Simulation summary

## ordered BaSe1.5S0.5 (P1, No. 1), neutral vacant selenium site (site 3 of 3), supercell size: 36 atoms
HSE06 results
computed maximum bandgap in the neighbourhood of the Fermi energy: 1.741 eV
computed energy separation between the highest filled and lowest empty states: 1.741 eV

## K2SnSe3 (P-1, No. 2), neutral vacant potassium site (6-fold site), supercell size: 36 atoms
HSE06+SOC results
computed maximum bandgap in the neighbourhood of the Fermi energy: 1.327 eV
computed energy separation between the highest filled and lowest empty states: 1.327 eV
net magnetic moment of the simulation cell (spin only): 0.989 μ_B
maximum atom-resolved spin moment: 0.276 μ_B
largest orbital moment magnitude on any atom: 0.002 μ_B

## Mg4RhAu (P2/m)
PET-MAD-S 1.6 (machine-learned potential) results
Mg2Rh–Mg2Au mixing energy (I4/mmm endmembers as reference): 25.54 meV/atom

## Al (P4132), (001) surface, 5.2 Å film
PBEsol results
surface energy per unit area: 1.02 J/m^2
lab value: Al (Fm-3m): mean surface energy = 0.98 J/m²

## LiNbO3-type ZnTiO3, substitutional bismuth on the titanium site, substituted fraction x = 1/8
r2SCAN+rVV10 results
substitutional energy: 7.84 eV

## KAuCdS2 (P2/c, No. 13)
HISS results
computed bandgap: 3.35 eV

## InGaAl2N4 (Amm2, No. 38)
r2SCAN results
unit-cell edge length a: 3.218 Å
length of lattice vector b: 6.457 Å
c-axis length: 9.133 Å

## Zr2PtGe, film with its surfaces parallel to the (010) planes, ~8 Å thick, indexed on the ordered crystal's axes, outermost Pt replaced by Ag
PBEsol results
mean density of states in a window of roughly ±0.2 eV centred on EF: 0.964 states/eV per atom

## NiCuAl2 (R3m)
HSE06 results
remark: doubtful: it includes the strain energy of another functional's geometry
formation energy per atom: -0.10 eV/atom

## Sb3Se4, neutral Sb vacancy (site 1 of 2) in a sheet, 28-atom cell
PBEsol results
remark: doubtful
E_vac − EF: 5.25 eV

## SrPdSn3 (I4mm, No. 107), substitutional barium on the strontium site, substituted fraction x = 1/5
PBEsol results
substitutional energy: -0.40 eV

## Sc4Ge2O (I4/mmm, No. 139)
r2SCAN results
formation energy per atom: -1.53 eV/atom

## HfRhAl (Pnma, No. 62), (001) slab, d_slab = 11.2 Å
HSE06 results
mean density of states in a window of roughly ±0.2 eV centred on EF: 0.380 states/eV per atom

## MgSc2Hf (P4/mmm), (110) surface, 11.3 Å film
WC results
mean density of states in a window of roughly ±0.2 eV centred on EF: 1.422 states/eV per atom

## Sc3MoN4 (P2/c)
LDA results
mean density of states in a window of roughly ±0.4 eV centred on EF: 0.203 states/eV per atom

## Y4Cu2ZnGa (R-3m), Pb substituting for Ga, 1 in 4
HSE06 results
substitutional energy: 0.01 eV